{"compound": "Cu interstitial near the amorphous SiO2/amorphous InGaZnO4 interface", "system": "site in a-InGaZnO4 at 0.2 Å from interface no. 2, coordinated by 4 O in the +3 state and by 2 O in the +1 state", "method": "TASK", "remark": "one site in one model; one charge is only metastable; the glass itself may hold the carrier; not converged with the cell's size", "transition level above valence band of amorphous InGaZnO4 (+3/+2) [eV]": -0.33}
{"compound": "the reaction (CH3)2NNH2* → N(CH3)2* + NH2* on Ru(0001) precovered with 2.9 CH2CHCH2 per nm²", "system": "1.02 nm² cell", "method": "rev-vdW-DF2", "N-N distance in the transition state (breaking bond) [Å]": 1.83, "magnitude of the transition state's imaginary frequency (rigid slab) [cm-1]": 415, "net Bader charge on the adsorbate in the transition state [e]": -0.11, "zero-point correction to the forward barrier [eV]": -0.09}
{"compound": "first transition state in the aqueous cleavage of the Si-Si bond of SiH2F-SiH3 (a cluster model of silicon) by water (helped by H3PO4)", "system": "3 further explicit waters, etchant at 1 mol/L, associative path; at this point: Si-O forms and H transfer", "method": "ωB97M-V/SMD//B3LYP-D4", "Si-Si Wiberg bond order (bond to the leaving group)": 0.97, "intrinsic atomic orbital charge on the central Si [e]": 0.91, "intrinsic atomic orbital charge on the leaving Si [e]": 0.34, "Si-O Wiberg bond order (forming bond)": 0.42}
{"compound": "Li substituted at the Ta position in non-crystalline Ru37Ta37N26", "system": "site average", "method": "RPBE on r2SCAN geometries", "remark": "not checked against measurements; a learned potential made the glass; other atoms move most in some hops; some hops end in hardly any well; only 2 sites gave a value; sites were chosen for an easy hop of the host's atom", "barrier to hop into a neighbouring Ta vacancy [eV]": 0.21, "activation energy of the vacancy hop relative to Ta's own (barrier difference less binding) [eV]": -1.11}
{"compound": "transition state for the oxidative addition reaction RuCl2(CO)2 + H2O → RuH(OH)Cl2(CO)2 in the gas phase", "system": "singlet reaction channel", "method": "ωB97X-D3(BJ)", "O-H distance (breaking bond) [Å]": 1.58, "O-H Mayer bond order (breaking bond)": 0.23, "Ru-O distance (forming bond) [Å]": 1.97, "Ru-O Mayer bond order (forming bond)": 0.76, "Ru-H distance (forming bond) [Å]": 1.58, "Ru-H Mayer bond order (forming bond)": 0.67}
{"compound": "o-HfO2", "space_group": "Pca21, No. 29", "system": "Sc_Hf-H_i complex, charge 0, C1 symmetry, local vibrational mode: the 3rd highest of 3, a bend or wag of H across its bond to O", "method": "DFT (r2SCAN)", "remark": "may lie within the host's longitudinal optical band", "harmonic wavenumber [cm-1]": 799}
{"compound": "amorphous In-Zn oxide (In:Zn = 2:1)", "system": "In atom (bonded to 6 O; to 5 O without the defect; 3.36 Å from the defect) at interstitial H (charge +1; as a hydroxyl; nearest metals Zn at 2.4 Å, In at 2.6 Å, In at 2.8 Å, In at 2.8 Å and In at 3.4 Å)", "method": "LAK on r2SCAN geometries", "remark": "such values missed their lab check, which had only other elements; a learned potential made the glass; includes a lasting rearrangement of the glass; the sign means little, as η is near 1", "quadrupole coupling C_Q of ¹¹⁵In [MHz]": 213}
{"compound": "silicon-rich a-SiN:H ([H] = 13 at.%, cell composition Si52N56H16)", "system": "reaction Si-N + HCl → Si-Cl + H-N of one molecule with one Si-N bond, at one 1.73 Å bond picked as typical, with the attacked Si bonded to 1 H, 2 N and 1 Si, and the leaving N to 3 Si at angles of 108° and 127° to the bond", "method": "r2SCAN on r2SCAN+rVV10 geometries", "remark": "barely checked against measurements; the glass is a bond-switching model; probably about 0.2 eV too low, to judge by coupled cluster on molecules; the highest of 2 saddles; the attacked bond doesn't fully break; a higher saddle may lie on the way", "transition-state energy (relative to the free gas and the empty glass) [eV]": 1.63, "activation barrier (from the molecule's lowest state beside the bond) [eV]": 1.75}
{"compound": "monoclinic ZrO2", "system": "point defect Pd_Zr, charge -3, spin 1/2, about C1 symmetry, nucleus: Zr with 7 O at 1.96 to 2.31 Å, 3.69 Å from the atom with the most spin", "method": "r2SCAN on HSE06 geometries", "remark": "hardly checked against measurements for such a metal; the isotropic part is numerically unsure by about 3 MHz; the isotropic part lacks core polarization; in a test radical the isotropic part was over 25% off the all-electron value", "isotropic ⁹¹Zr hyperfine coupling a [MHz]": -2.34}
{"compound": "clean InAs (110)", "system": "reaction InCl(g) → InCl* (adsorption of a growth species), surface supercell of 1.57 nm²", "method": "rev-vdW-DF2//r2SCAN+rVV10", "remark": "not checked against measurements", "adsorption energy (negative if bound) [eV]": -1.26}
{"compound": "hydroxylated α-cristobalite SiO2(101) with 4.9 single silanols per nm²", "system": "reaction O-Sc(C5H5)2* + O3 → O-Sc(C5H5)(C5H5O3)* (oxidant's insertion; following O-H* + ScCp3 → O-Sc(C5H5)2* + CpH; the grafted Sc is bonded to one O and one OH of the surface), surface supercell of 1.63 nm²", "method": "RPBE//r2SCAN+rVV10", "remark": "not checked against measurements; one determinant describes ozone poorly", "activation barrier (from the adsorbed state) [eV]": 0.40, "transition-state energy (relative to the separated reactants) [eV]": 0.17, "reverse barrier [eV]": 0.79}
{"compound": "zinc-blende SiC", "system": "point defect Mn_i, net charge +1 per defect, number density 1 x 10^20/cm^3, scattering by free charge carriers excluded", "method": "r2SCAN + T-matrix and Boltzmann transport", "remark": "this method missed its lab check on dopants that give free carriers; the defect's scattering is probably a little low", "mean phonon-defect scattering rate from the force-constant change alone (2 THz) [ns⁻¹]": 0.041, "mean phonon-defect scattering rate from the force-constant change alone (3 THz) [ns⁻¹]": 0.24, "mean phonon-defect scattering rate from the force-constant change alone (4 THz) [ns⁻¹]": 0.91, "mean phonon-defect scattering rate from the force-constant change alone (6 THz) [ns⁻¹]": 6.7, "mean phonon-defect scattering rate from the force-constant change alone (8 THz) [ns⁻¹]": 76, "mean phonon-defect scattering rate from the force-constant change alone (12 THz) [ns⁻¹]": 120}
{"compound": "corundum (Al2O3)", "system": "Cl_O-Y_Al complex, charge state +1", "method": "DFT (r2SCAN)", "remark": "such values missed their lab check", "initial-state O 1s binding-energy shift from the perfect crystal (one atom 4.0 Å from the defect's centre) [eV]": 0.44, "initial-state O 1s binding-energy shift from the perfect crystal (one atom 4.9 Å from the defect's centre) [eV]": 0.57, "initial-state O 1s binding-energy shift from the perfect crystal (one atom 5.4 Å from the defect's centre) [eV]": 0.50}
{"compound": "gas-phase reaction Zn(C2H5)2 → ZnH(C2H5) + C2H4", "method": "rev-vdW-DF2//PBE0-D3(BJ)", "remark": "the same calculation in ωB97M-V missed its lab check on main-group barriers", "activation enthalpy at 298 K (one step) [kJ/mol]": 171.5}
{"compound": "amorphous indium gallium zinc oxide with an atomic ratio of In:Ga:Zn = 1:3:2", "system": "O atom (bonded to 1 In and 2 Ga at 1.85 to 2.34 Å), quenched structure 6, no defects", "method": "DFT (r2SCAN)", "remark": "such values missed their lab check; a learned potential made the glass", "quadrupole coupling C_Q of ¹⁷O [MHz]": 5.14, "field-gradient asymmetry η": 0.37}
{"compound": "GaAs", "system": "O_As-Si_As complex, minimum-energy configuration at every charge state", "method": "hybrid DFT (HSE06)", "change in formation energy at a hydrostatic volume change of -1.5% (charge 0) [meV]": -112, "change in formation energy at a hydrostatic volume change of +1.5% (charge 0) [meV]": 102, "change in formation energy at -2% biaxial strain in the (001) plane in the most favourable orientation (charge 0) [meV]": -217, "change in formation energy at +2% biaxial strain in the (001) plane in the most favourable orientation (charge 0) [meV]": 129, "change in formation energy at -1% strain under uniaxial stress along [110] in the most favourable orientation (charge 0) [meV]": -81, "change in formation energy at +1% strain under uniaxial stress along [110] in the most favourable orientation (charge 0) [meV]": -6}
{"compound": "ZnInGaO4", "space_group": "R3m", "system": "Mg on In's site, ordered model, charge +1", "method": "PBEsol (partly with r2SCAN force constants) + T-matrix", "remark": "not checked against measurements; the defect's scattering is probably a little low; a charged defect's resonance can depend on the cell's size; the real, disordered material conducts heat much less well", "lowest resonant phonon-scattering frequency (sharp or broad, from the scattering phase shifts) [THz]": 2.3}
{"compound": "BiSbTe3", "space_group": "P2/m, No. 10", "system": "point defect Cr_i, atomically ordered alloy", "method": "hybrid DFT (HSE06)", "remark": "an unsure finite-size correction; a lower state may be missing; spin-orbit coupling matters here, and is left out; less sure for a partly filled d or f shell; a charge may not be stable; this method missed its lab check", "transition level above valence band (+3/+2) [eV]": 0.08, "transition level below conduction band (+3/+2) [eV]": 0.56, "transition level above valence band (+2/+1) [eV]": 0.30, "transition level below conduction band (+2/+1) [eV]": 0.33}
{"compound": "the reaction Mo((CH3)3CN)2(N(CH3)2)2* → Mo((CH3)3CN)2(N(CH3)2)* + N(CH3)2* on Mo(321) precovered with 1.8 (CH3)3CN per nm²", "system": "1.67 nm² cell", "method": "harmonic transition-state theory on optB88-vdW//rev-vdW-DF2", "remark": "the same calculation in rev-vdW-DF2 missed its lab check on clean surfaces' barriers; may be too fast, as any rise to the separated fragments isn't counted", "log10 of the reaction probability per collision from the gas (300 °C, if the layer doesn't block it)": 0.0}
{"compound": "β-Si3N4", "space_group": "P63/m, No. 176", "system": "Ge_Si-Hf_Si complex, charge -1, spin 1/2, about C1 symmetry, nucleus: Si with 4 N at 1.72 to 1.74 Å, 4.61 Å from the atom with the most spin", "method": "DD-PBE0 on HSE06 geometries", "remark": "this charge is never the stable one; the isotropic part lacks core polarization", "isotropic ²⁹Si hyperfine coupling a [MHz]": -65.9, "axial ²⁹Si hyperfine coupling b (A∥ = a + 2b) [MHz]": -3.79}
{"compound": "Ag", "space_group": "Fm-3m, No. 225", "system": "freestanding 1.19-nm-thick (111)-oriented thin film, thickness: 5 atomic layers, top-side adsorbate: ordered H at 6.9 atoms/nm², temperature: 300 K, transport direction: [10-1]", "method": "RPBE on rescaled r2SCAN geometries", "remark": "not checked against measurements", "ballistic conductance per width (Fermi level shifted by -0.2 eV) [G₀/nm]": 8.94, "ballistic conductance per width (Fermi level shifted by -0.1 eV) [G₀/nm]": 8.57, "ballistic conductance per width (Fermi level shifted by +0.1 eV) [G₀/nm]": 8.68, "ballistic conductance per width (Fermi level shifted by +0.2 eV) [G₀/nm]": 8.81}
{"compound": "the gas-phase ligand exchange HfH(CH3O)3 + AlH3 → HfH2(CH3O)2 + AlH2(CH3O)", "method": "transition-state theory with Eckart tunneling on r2SCAN-D4//ωB97X-D3(BJ)", "remark": "not checked against measurements; in ωB97M-V at 300 °C it's limited by the products' separation, so only an upper bound; overstated, as the saddle lies below the reactants; the pair may be trapped as a complex", "log10 of the rate constant in cm³ molecule⁻¹ s⁻¹ (100 °C, high-pressure limit)": -14.3, "log10 of the rate constant in cm³ molecule⁻¹ s⁻¹ (200 °C, high-pressure limit)": -12.7, "log10 of the rate constant in cm³ molecule⁻¹ s⁻¹ (300 °C, high-pressure limit)": -11.7, "log10 of the rate constant in cm³ molecule⁻¹ s⁻¹ (400 °C, high-pressure limit)": -10.9}
{"compound": "Ta in place of one Si atom 0.3 Å below the Si-terminated C49-TiSi2(021) surface", "system": "axes a < c < b", "method": "r2SCAN+rVV10 on rescaled rev-vdW-DF2 geometries", "remark": "the same calculation in rev-vdW-DF2 missed its lab check on pure metals; the real surface would probably be partly covered by its own adatoms", "substitution energy (Ta taken from solid Ta, Si returned to solid Si) [eV]": 2.02, "segregation energy (from the like site 5.1 Å deep, negative if this site is favored) [eV]": -0.32}
{"compound": "a-In-Zn-O (cation ratio In:Zn = 1:2)", "system": "In atom (with a share of the trapped electrons; neighbours O at 2.11, 2.25 and 2.30 Å; nearest metal Zn at 2.88 Å; 2.44 Å from the defect) at interstitial H (charge -1; as a hydroxyl; nearest metals Zn at 2.3 Å, In at 2.4 Å, Zn at 2.5 Å, Zn at 2.6 Å and In at 3.1 Å)", "method": "LAK ΔSCF on r2SCAN geometries", "remark": "not checked against measurements; a learned potential made the glass; it may ionize in a larger cell; metals trap two of the electrons, and in HSE06 such forms are almost never as stable as charge +1; includes a lasting rearrangement of the glass; without the cell's charged background, about 0.2 eV higher per unit of positive charge", "core-level In 3d binding-energy shift (relative to its element's mean in the defect-free film) [eV]": -0.48}
{"compound": "amorphous In-Ga oxide (In:Ga = 3:1)", "system": "O atom (neighbours Ga at 1.89 Å (which has 4 O), Ga at 1.93 Å (4 O), In at 2.30 Å (6 O), In at 2.32 Å (5 O)), defect-free, quenched sample 6", "method": "r2SCAN ΔSCF", "remark": "not checked against measurements; a learned potential made the glass", "core-level O 1s binding-energy shift (relative to its element's mean in the defect-free film) [eV]": 1.00}
{"compound": "F adsorbed on free-standing single-layer 2H-MoS2 with 2% biaxial compressive strain", "method": "r2SCAN+rVV10", "remark": "not checked against measurements", "binding energy of the free neutral atom to the sheet (positive if bound) [eV]": 1.37}
{"compound": "Me-amd adsorbed on Al-terminated NiAl(100)", "system": "Me-amd: N,N'-dimethylacetamidinate", "method": "rev-vdW-DF2", "remark": "this method missed its lab check", "formation energy (against CH4(g), NH3(g) and H2(g)) [eV]": 1.59}
{"compound": "a shorted capacitor of wurtzite AlN (0001) between Ru(0001) electrodes", "system": "8 cation planes thick, hcp Ru strained to fit the film, abrupt single-domain model, with 1/3 H added for each outermost cation at its top interface, polarized away from the top interface, planes counted from the interface that the polarization points away from", "method": "r2SCAN+rVV10", "remark": "not checked against measurements", "density of states at the Fermi level in cation plane 1 [per eV per cation]": 0.0074, "density of states at the Fermi level in cation plane 2 [per eV per cation]": 0.00059, "density of states at the Fermi level in cation plane 3 [per eV per cation]": 6.6e-05, "density of states at the Fermi level in cation plane 4 [per eV per cation]": 1.4e-05, "density of states at the Fermi level in cation plane 5 [per eV per cation]": 2.8e-05, "density of states at the Fermi level in cation plane 6 [per eV per cation]": 0.00036}
{"compound": "ferroelectric orthorhombic HfO2 (space group Pca21) with 3.12% of the anion sites occupied by Se", "system": "no applied stress or strain, modeled with a Hf32O62Se2 cell", "method": "r2SCAN+rVV10", "remark": "not checked against measurements", "lattice constant a [Å]": 5.271, "lattice constant b [Å]": 5.064, "lattice constant c [Å]": 5.067}
{"compound": "the gas-phase dissociative electron attachment e⁻ + MoO2H(iPr-amd) → MoO2H + iPr-amd⁻", "system": "iPr-amd: N,N'-diisopropylacetamidinato", "method": "ωB97M-V//ωB97X-D3(BJ)", "remark": "not checked against measurements", "thermochemical threshold energy at 0 K [eV]": 2.70}
{"compound": "aqueous cleavage of the Si-C bond of SiF3-C≡CH (a cluster model of a low-k film, as made or after a plasma) by acid hydrolysis with H3O⁺", "system": "microsolvated by 3 extra waters, 1 mol/L etchant, associative route", "method": "ωB97M-V/SMD//B3LYP-D4", "remark": "this method missed its lab check; probably too high, as the hydronium must stay beside the bond", "electronic energy of the reactant complex relative to the separated reactants [kJ/mol]": -22.3, "electronic energy of the first transition state relative to the separated reactants (Si-O forms and 2 H transfers) [kJ/mol]": 30.2, "electronic energy of the intermediate relative to the separated reactants (adduct) [kJ/mol]": -23.1, "electronic energy of the second transition state relative to the separated reactants (Si-C breaks and H transfer) [kJ/mol]": 69.6, "electronic energy of the product complex relative to the separated reactants [kJ/mol]": -82.2}
{"compound": "amorphous indium gallium zinc oxide with an atomic ratio of In:Ga:Zn = 1:4:1", "system": "Ga atom (bonded to 5 O; to 4 O without the defect; 2.48 Å from the defect) at an O vacancy holding two H (charge +2; as one H on metal and a hydroxyl; the missing O was bonded to 2 Ga and 1 Zn; nearest metals Ga at 1.8 Å, Ga at 1.9 Å, Zn at 2.6 Å, Ga at 2.9 Å and Ga at 3.7 Å)", "method": "HSE06 on r2SCAN geometries", "remark": "such values missed their lab check; a learned potential made the glass", "quadrupole coupling C_Q of ⁷¹Ga [MHz]": 13.5}